aqueous [IrCl2(H2O)4]⁺, octahedral, singlet
functional: B3LYP-D4/C-PCM with 12 explicit outer waters
⟨d(Ir–Cl)⟩: 2.389 Å
average Ir–OH₂ bond length: 2.074 Å
number of solute–outer water hydrogen bonds with the solute as donor: 8
number of hydrogen bonds accepted from outer-sphere water molecules: 5

[IrCl(H2O)5]3+ in water, octahedral, one unpaired electron
functional: B3LYP-D4/C-PCM with 12 explicit outer waters
⟨d(Ir–Cl)⟩: 2.277 Å
average Ir–OH₂ bond length: 2.032 Å
number of solute–outer water hydrogen bonds with the solute as donor: 10
number of hydrogen bonds accepted from outer-sphere water molecules: 1